Calculated properties

[HSE] ScNbS4 in P2/c: volume = 21.2 Å³/atom